HSE06 run on Sr3Pd2Ge4 (C2/m), (001) surface, 17.5 Å film finished: vacuum work function = 3.38 eV
BEEF-vdW run on Ir4Al, (100)-oriented slab, t_film ≈ 9 Å, surface ∥ parent {310}_cubic, outermost Ir → Cu finished: vacuum work function = 4.90 eV